Simulation summary

bare Ru(0001) slab, surface Ru atom (bonded to H and 9 Ru, and to C of the adsorbate; level with the adsorbate-free surface's top heavy atom; one of 2 alike) beside reacted SiMe3(NHSiMe3) (split into C5H16NSi2 (on Ru) and CH3 (on Ru)), at a coverage of 0.99/nm² / r2SCAN+rVV10 (remark: other products may be lower) / Ru-H bond distance: 1.96 Å / minimum bond distance r$_{min}$(Ru–Ru): 2.58 Å / max. Ru-Ru bond distance: 2.73 Å / Ru–C bond length to the adsorbate: 2.36 Å